{"compound": "C4H6F4Li2N2O11S4", "space_group": "P-1", "method": "r2SCAN+rVV10", "average atomic basin volume of fluorine from Bader analysis [Å³]": 15.8}
{"compound": "Ba4Sn3VO12", "space_group": "I4/mmm", "method": "HSE", "calculated band gap with SOC [eV]": 2.85}
{"compound": "RhMgLa3", "space_group": "C2/m", "method": "r²SCAN", "volume [A^3/atom]": 30.1}
{"compound": "Sc3Mg2Ru", "space_group": "Cmmm", "method": "r²SCAN", "L* value": 79, "CIE a*": -2, "CIELAB b* (+ yellow, − blue)": 6, "chroma C*": 6}